First-principles data

Within r2SCAN+rVV10 with HSE06 band edges + a hydrogenic model with r2SCAN's band mass, B on the Cd site in wurtzite cadmium selenide (P63mc) (remark: spin-orbit coupling matters here, and is left out; this method missed its lab check) is found to have a transition level above valence band (+1/0) of 1.57 eV and a transition level below conduction band (+1/0) of 0.02 eV.

Within r²SCAN, SrAg4Sb2 (R-3m) (r2SCAN-relaxed structure) is found to have a mean Fermi velocity of 6.33 ×10⁵ m/s.

Pd3In (Pm-3m) ((110) single crystal, transport along [001], fully diffuse surface scattering (p = 0)) was studied in r2SCAN + a Boltzmann size-effect model (remark: not checked against measurements; its bulk resistivity comes from a calculation that missed its lab check), where its thin-film resistivity at 295 K (5 nm thick) equals 20.2 μΩ cm, its thin-film resistivity at 295 K (10 nm thick) equals 15.5 μΩ cm and its thin-film resistivity at 295 K (20 nm thick) equals 12.7 μΩ cm.

The band of the Si-O stretch of O bonded to Hf and Si (mixed with the Hf-O stretch of O bonded to Hf and Si; one mode per cell) at the reacting site before the step Hf-O-H* + HfCl4 → Hf-O-HfCl3* + HCl (earlier: HfCl4 binds at O-H and loses Cl as HCl, then H2O replaces the grafted group's Cl with OH, releasing HCl (three times)) on α-cristobalite SiO2(101) with a single-silanol density of 4.9 nm⁻² (computational cell 1.6 nm² in area) was studied in PBEsol, where its mean length of the stretching bonds equals 1.619 Å.

Within RPBE//rev-vdW-DF2, cyclo[CH(SiCl3)CHCHCHCH]* → cyclo[CH(SiCl2)CHCHCHCH]* + Cl* on Si-terminated RhSi(011) (MnP type, b < a < c) (remark: not checked against measurements) is found to have a reaction energy (each species adsorbed separately) of -0.87 eV.

A self-supporting film (orientation (100), thickness 1.16 nm) of tantalum phosphide (I41md) (7 ML, T = 300 K, I ∥ [010], atomic-sphere projection) was studied in r²SCAN (remark: magnetic here, unlike the bulk, perhaps spuriously), where its share of the ballistic conductance (layer 7 from the top, Ta/P) equals 20.8 %.

Al(CH3)2Cl(ads) on Al3Sc(111) with Al/Sc termination was studied in RPBE//rev-vdW-DF2 (remark: the same calculation in rev-vdW-DF2 missed its lab check; some starts fell apart, so it may be short-lived), where its adsorption energy (negative if bound) equals -0.59 eV and its formation energy (against Al(s), CH4(g), HCl(g) and H2(g)) equals -0.34 eV.

Hf(NO3)4 adsorbed on a full inhibitor layer of aniline (bound by aniline → C6H6N* + ½ H2; 5.4 per nm²), less one molecule per cell, on bare Cu(111) (1.48 nm² cell) was studied in r2SCAN+rVV10, where its shortest distance from the molecule's O to an inhibitor's H equals 2.52 Å, its height of the precursor's Hf above the undisturbed layer's top heavy atom equals 4.0 Å and its net Bader charge of the adsorbed molecule equals -0.21 e.

The (100) face of nickel monosilicide (Pnma) (MnP-type structure, axes b < a < c, 15.3 Å slab, relaxed in the 1×1 cell, cut between atomic planes 0.87 Å apart, with Ni outermost on one side and Si on the other, on the side cut with Si outermost, for the Ni atom 1.79 Å below the outermost atom) was studied in r²SCAN (remark: r2SCAN probably overstates the clean faces' magnetism), where its outward displacement from the bulk site equals 0.04 Å, its lateral displacement from the bulk site equals 0.05 Å, its Bader charge equals -0.42 e and its shortest Ni-Si distance equals 2.368 Å.

An O atom (bonded to 3 In and 1 Zn; 2.90 Å from the defect) at interstitial H (charge +1; as a hydroxyl; nearest metals Zn at 2.4 Å, In at 2.4 Å, Zn at 2.6 Å, Ga at 2.7 Å and Zn at 2.9 Å) in In-Ga-Zn oxide (amorphous, 2:2:1 metal atomic ratio) was studied in HSE06 on r2SCAN geometries (remark: such values missed their lab check; a learned potential made the glass), where its quadrupole coupling C_Q of ¹⁷O equals -3.10 MHz.

A Zn atom (bonded to 5 O; 3.48 Å from the defect) at interstitial H (charge +1; as a hydroxyl; nearest metals Ga at 2.4 Å, Ga at 2.5 Å, Ga at 2.8 Å, Ga at 2.8 Å and In at 3.2 Å) in In-Ga-Zn oxide (amorphous, 2:3:1 metal atomic ratio) was studied in LAK on r2SCAN geometries (remark: such values missed their lab check; a learned potential made the glass), where its quadrupole coupling C_Q of ⁶⁷Zn equals 25.4 MHz.

As on Hf's site in monoclinic HfO2 (P21/c) (charge 0, spin 1/2, about C1 symmetry, nucleus: Hf with 7 O at 2.03 to 2.24 Å, 3.69 Å from the atom with the most spin) was studied in PBEsol on HSE06 geometries (remark: this charge is never the stable one), where its net spin on the atom (in its Voronoi cell) equals 0.008 electrons.